Simulation summary

We ran r²SCAN+rVV10 on germanium ditelluride [I-42d] and found that its formation energy per atom is -0.02 eV per atom.

When YMoB3 [P21/m] is calculated with r2SCAN, the net spin moment is 0.00 μB/atom.

We ran PBEsol+U, of the electrons alone, at long wavelengths on Magnéli phase tetravanadium heptoxide and found that its double refraction is 0.833 and its optical index n is 3.513.

When Ir5Pt [P4/mmm] is calculated with r2SCAN, the shear modulus is 196 GPa and the elastic modulus is 496 GPa.

We ran r2SCAN on In3AlO6 [R-3] and found that its volume per atom is 11.8 Å³/atom.

We ran r2SCAN on the (110) face of SrW2O6 [Pnma] and found that its surface energy σ is 1.13 J m-2.

We ran r²SCAN, harmonic on Ba4Hf3O10 [I4/mmm] and found that its maximum phonon frequency (r2SCAN) is 805 1/cm, its minimum r2SCAN phonon frequency at cell-doubling zone-boundary points (negative if imaginary) is 26 1/cm, its upper bound over lower bound of the lowest forbidden phonon frequency range (DFT-r2SCAN, 1 if there is none) is 1.06 and its r2SCAN harmonic volumetric specific heat at 298 K is 2.258 MJ/(m³·K).

We ran r²SCAN+rVV10 on Ta2NiAs [P21/m] and found that its volume per atom is 15.0 Å³/atom.